HSE run on alpha-aluminium oxide in R-3c, calcium atom occupying an aluminum lattice site next to a zirconium atom occupying an aluminum lattice site, charge +1, spin 1/2, about C1 symmetry, nucleus: O with 4 Al at 1.87 to 2.19 Å and 1 O at 2.12 Å, with the most spin finished: p-orbital spin population in the atom's PAW sphere = 0.420 electrons
HSE run on monoclinic hafnium dioxide in P2₁/c, titanium atom occupying a hafnium lattice site next to a zirconium atom occupying a hafnium lattice site, charge -1, spin 1/2, about C1 symmetry, nucleus: O with 2 Hf at 2.00 to 2.09 Å and 1 Ti at 2.05 Å, 2.05 Å from the atom with the most spin finished: p-orbital spin population in the atom's PAW sphere = 0.001 electrons
HSE run on monoclinic zirconium oxide, niobium atom occupying a zirconium lattice site next to hydrogen in an interstitial position, charge -1, spin 1/2, about C1 symmetry, nucleus: O with 2 Zr at 2.03 to 2.14 Å and 1 Nb at 2.08 Å, 2.08 Å from the atom with the most spin finished: p-orbital spin population in the atom's PAW sphere = 0.005 electrons